Calculations on SiMe2(NMe2)2 adsorbed on amorphous Si2N2O with 1.7 NH2, 3.4 OH and 3.4 NH per nm² (coverage 0.85 per nm², intact) with r²SCAN+rVV10 (remark: one small patch, and a learned potential made the glass; the surface is metastable, as it has a lower form) yield an adsorbate charge state from Bader charge analysis (net charge, electron gain negative) of 0.05 e and an adsorbate-induced shift of the vacuum level of -0.57 eV.
With scalar-relativistic r²SCAN, we obtain for a free pair of neutral zinc and xenon atoms (lowest electronic state found, head-on collision, by centre-of-mass energy) (remark: not checked against measurements) a distance of closest approach r0 at E = 1 eV of 2.550 Å, a distance of closest approach r0 at E = 3 eV of 2.153 Å, a distance of closest approach r0 at E = 10 eV of 1.760 Å, a distance of closest approach r0 at E = 30 eV of 1.443 Å, a distance of closest approach r0 at E = 100 eV of 1.131 Å and a distance of closest approach r0 at E = 300 eV of 0.889 Å.
With transition-state theory on rev-vdW-DF2//r²SCAN+rVV10, we obtain for the reaction [C5H13O2Si]* + Ru(tmm)(CO)3 → [C5H13O2Si]Ru(tmm)(CO)2* + CO (Ru(tmm)(CO)3 = tricarbonyl(trimethylenemethane)ruthenium) at a full inhibitor layer of trimethoxy(propyl)silane (bound by Si(nPr)(OMe)3 + H* → SiC5H13O2* + CH4O; 2.8 per nm²) on OH-terminated amorphous SiO2 (4.1 OH nm⁻²) (1.45 nm² cell, gas at 10 Pa) (remark: not checked against measurements; one patch of a glass that a learned potential made; the separated products may be too high; the slab has a lower form; with estimated vibrations) a kB T² d ln k_des/dT for the gaseous product at 250 °C of 0.18 eV and a log10 k in s⁻¹ for the product desorption step at 250 °C of 11.7.
With optB88-vdW//rev-vdW-DF2, we obtain for the reaction Al(N(CH3)2)(EtCp)* → Al(N(CH3)2)* + (EtCp)* on Al/Co-terminated CoAl(110) (remark: this method puts whole depositions too far uphill) a reaction energy for separately adsorbed reactants and products of -0.18 eV.
Calculations on a single Mo adatom on one layer of pseudomorphic Re on Ru(0001) with transition-state theory on PBEsol with r²SCAN+rVV10's prefactor (remark: not checked against measurements; the added element's arrangement is assumed) yield an adatom hop rate per path along the easy diffusion direction at 25 °C of 8800 s⁻¹, an adatom hop rate per path along the easy diffusion direction at 100 °C of 450000 s⁻¹, an adatom hop rate per path along the easy diffusion direction at 250 °C of 4.1e+07 s⁻¹ and an adatom hop rate per path along the easy diffusion direction at 400 °C of 5e+08 s⁻¹.
Calculations on methoxo(methyl)bis(methylcyclopentadienyl)hafnium adsorbed on a full inhibitor layer of bis(dimethylamino)dimethylsilane (bound by SiMe2(NMe2)2 + H* → SiC4H12N* + C2H7N; 1.7 per nm²) on OH-terminated amorphous HfO2 (6.7 OH nm⁻²) (1.19 nm² cell) with r²SCAN+rVV10 (remark: one patch of a glass that a learned potential made) yield a nearest molecule-to-inhibitor H-H distance of 1.97 Å, a z-position of the precursor Hf relative to the top heavy atom of the undisturbed layer of 0.8 Å and a net QTAIM (Bader) charge of the adsorbed species of 0.00 e.
With r²SCAN with semicore states, we obtain for an In atom (bonded to 5 O at 2.10 to 2.28 Å) in amorphous In-Ga-Zn-O (In:Ga:Zn = 3:1:2) (defect-free, quenched sample 5) (remark: such values missed their lab check, which had only other elements; a learned potential made the glass) a QCC C_Q for In-115 of -146 MHz.
With r2SCAN meta-GGA, we obtain for an O atom (neighbours Ga at 1.92 Å (which has 4 O), Zn at 1.98 Å (5 O), In at 2.23 Å (5 O), In at 2.35 Å (5 O); 2.49 Å from the defect) at interstitial H (charge -1; as H on metal; nearest metals In at 1.9 Å, Ga at 2.0 Å, Zn at 2.6 Å, Ga at 3.1 Å and Zn at 3.4 Å) in amorphous InGaZnO4 (remark: not checked against measurements; a learned potential made the glass; usually not the lowest form at this charge; without the cell's charged background, about 0.2 eV higher per unit of positive charge; with the core hole its sign may differ) an O 1s XPS binding energy shift (initial-state approximation) referenced to the mean of all O sites in the defect-free film of -0.32 eV and a change in the atom's initial-state O 1s binding energy on introducing the defect of -0.52 eV.
Calculations on a Ga atom (neighbours O at 1.87, 1.89 and 1.90 Å; H at 1.56 Å; nearest metal Ga at 2.93 Å; 1.56 Å from the defect) at an O vacancy holding two H (charge +2; as one H on metal and a hydroxyl; the missing O was bonded to 1 In, 1 Ga and 2 Zn; nearest metals Ga at 1.7 Å, Zn at 2.1 Å, Zn at 2.3 Å, In at 2.8 Å and Ga at 3.5 Å) in amorphous In-Ga-Zn-O (In:Ga:Zn = 1:3:2) with HSE06 ΔSCF on r²SCAN geometries (remark: not checked against measurements; a learned potential made the glass; without the cell's charged background, about 0.2 eV higher per unit of positive charge) yield a Ga 2p core-level binding energy shift relative to the Ga average in the defect-free film of 0.79 eV.
Calculations on a free-standing [100] NW (diameter 0.62 nm) of iridium silicide IrSi (space group Pnma) (12 atoms per repeat, as Ir6Si6, 300 K, current along the wire) with r2SCAN meta-GGA (remark: not checked against measurements; magnetic here, unlike the bulk, perhaps spuriously; functionals differ widely on its moments) yield a ballistic Landauer conductance of 2.00 G₀, an area-specific ballistic conductance G_bal/A of 0.506 ×10¹⁵ S/m², a ballistic conductance per unit area normalised by its bulk value of 2.69, an electrical conductivity normalized to the bulk value for the same constant relaxation time of 4.56 and a ratio of majority-spin to total ballistic conductance of 26 %.
Calculations on the reaction MoO2Cl2 → MoO2Cl* + Cl* at a full inhibitor layer of butanoic acid (bound by nPrCOOH → C4H7O* + O* + ½ H2; 3.9 per nm²) on bare Mo(110) (1.54 nm² cell) with optB88-vdW//r²SCAN+rVV10 (remark: not checked against measurements; a lower path may exist; the inhibitors move aside, over an unknown barrier; the top may be a constrained point on the way into the layer) yield a TS energy relative to separated reactants of -0.53 eV.
With r²SCAN + defect scattering theory, we obtain for interstitial B in WSi2 (space group I4/mmm) (remark: not checked against measurements; only the initial slope, as a whole at.% may add far less; may not be converged with the cell's size) an isotropic average of the dilute-limit defect resistivity per at.% of 66.8 μΩ cm per at.%, a residual resistivity increase per at.% of defects along [100], dilute limit of 65.6 μΩ cm per at.% and a residual resistivity increase per at.% of defects along [001], dilute limit of 69.1 μΩ cm per at.%.
With B2GP-PLYP-D3(BJ)//ωB97X-D3(BJ), we obtain for dissociative electron attachment to gas-phase HC3N yielding H⁻ and NCCC (parent molecule: cyanoacetylene) (remark: not checked against measurements; spin-contaminated) a reaction threshold energy from thermochemistry at 0 K of 5.41 eV.
With HSE06 (partly with r²SCAN force constants) + T-matrix and Boltzmann transport, we obtain for C on Si's site in zinc-blende GeSi (space group F-43m) (ordered model, neutral, 1e20 defects/cm³) (remark: the same calculation in r2SCAN missed its lab check; the real, disordered material conducts heat much less well) an average defect scattering rate of 0.5 THz phonons from mass contrast alone of 0.00046 ns⁻¹, an average defect scattering rate of 1 THz phonons from mass contrast alone of 0.0075 ns⁻¹, an average defect scattering rate of 1.5 THz phonons from mass contrast alone of 0.041 ns⁻¹, an average defect scattering rate of 2 THz phonons from mass contrast alone of 0.16 ns⁻¹, an average defect scattering rate of 3 THz phonons from mass contrast alone of 1.8 ns⁻¹ and an average defect scattering rate of 4 THz phonons from mass contrast alone of 2.9 ns⁻¹.
With detailed balance with unit sticking on optB88-vdW//rev-vdW-DF2, we obtain for adsorbed cyclo-C(CH2)CHCHCHCH on the (111) surface of platinum (remark: the same calculation in rev-vdW-DF2 missed its lab check on binding energies) a desorption rate constant at 200 °C, log10(k/s⁻¹) of -14.2, a desorption rate constant at 300 °C, log10(k/s⁻¹) of -8.4 and a desorption rate constant at 400 °C, log10(k/s⁻¹) of -4.4.
Calculations on Mo at an interstitial site (Mo_i) in ordered Ga0.125Al0.875N (space group Cm) (an ordered alloy) with DD-RSH-CAM (remark: a lower state may be missing; this method missed its lab check on levels) yield a 0–0 transition energy for hole capture starting from charge state +1 of 3.25 eV, a relaxation energy for hole capture in charge state +1 of 0.65 eV, an avg. phonon energy (h⁺ capture at q = +1) of 87 meV, a lower-bound estimate of the Huang–Rhys parameter S for hole trapping in charge state +1 of 7.5, a ΔEb (classical, nonradiative hole capture, q = +1) of 2.59 eV and a luminescence peak if a centre of charge +1 captures a hole radiatively of 2.60 eV.
Calculations on an O-O dimer formed by self-trapped holes (peroxide, defect charge +2) in a-In2O3 (charge +2, as a peroxide ion, with O bonded to In at 2.22 Å, In at 2.26 Å, In at 2.29 Å, and O bonded to In at 2.19 Å, In at 2.22 Å) with r2SCAN meta-GGA (remark: a learned potential made the glass) yield a length of the O-O bond of 1.505 Å, a largest harmonic vibrational wavenumber with only the defect atoms free to move of 860 cm^-1 and a mean QTAIM charge of those O atoms of -0.71 e.
With r²SCAN with semicore states, we obtain for an O atom (bonded to 3 In at 2.06 to 2.10 Å) in amorphous In-Ga-Zn-O (In:Ga:Zn = 2:2:1) (defect-free, quenched sample 1) (remark: such values missed their lab check; a learned potential made the glass) a ¹⁷O quadrupolar coupling constant C_Q of 4.91 MHz.
With rev-vdW-DF2, we obtain for Fe3C-type Pd3Si a volume per atom of 14.6 Å^3/atom.
With r²SCAN+rVV10, we obtain for perovskite SrTiO3 with 1 Ti replaced by Hf in a supercell of 4 formula units ((001) film at 0% biaxial strain, space group P1) (remark: not checked against measurements; for one orientation of the dopants) an O-projected weight of the valence band edge of 0.98, a Ti contribution to the conduction band minimum of 0.92 and an O contribution to the conduction band minimum of 0.06.
With r²SCAN+rVV10//rev-vdW-DF2, we obtain for ring cleavage of surface-bound cyclo[CH(O)CHCHCHCH] to give the open-chain species CHCHCHCHCHO* on Cu(111) (remark: not checked against measurements) a reaction energy for separately adsorbed reactants and products of 0.06 eV.
Calculations on the second intermediate in the aqueous cleavage of the Si-H bond of SiH3-H by OH⁻ (3 further explicit waters, etchant at 1 mol/L, associative path; at this point: with the bond broken and a new group on the center) with ωB97M-V/SMD//B3LYP-D4 yield an intrinsic atomic orbital partial charge on the central silicon atom of 1.01 e, a leaving H atom charge (IAO) of -0.51 e and a Si-O WBO (newly formed bond) of 0.78.
Calculations on the reaction SiCl4(g) → SiCl3* + Cl* (dissociative adsorption) at two neighbouring top atoms (bare C and bare C) on 4H-SiC(000-1) with all other sites capped by H (0.98 nm² cell) with r²SCAN+rVV10 yield a transition-state Bader charge of the reacting Si atom of 2.93 e and a transition-state Bader charge of the reacting Cl atom of -0.67 e.
Experimentally, Si (Fd-3m) has a defect level above the valence band of 0.3 eV (for Pt, donor), a defect level below the conduction band of 0.85 eV (for Pt, donor), a defect level above the valence band of 0.92 eV (for Pt, acceptor, substitutional) and a defect level below the conduction band of 0.25 eV (for Pt, deep acceptor). Calculations on Pt at a substitutional site (Pt_Si) in Si with r²SCAN with HSE06 band edges (remark: not converged with the cell's size; spin-orbit coupling matters here, and is left out; less sure for a partly filled d or f shell) yield a donor level (0/+1) above Ev of 0.46 eV, a donor level (0/+1) below Ec of 0.68 eV, an acceptor level (-1/0) above Ev of 0.96 eV and an acceptor level (-1/0) below Ec of 0.18 eV.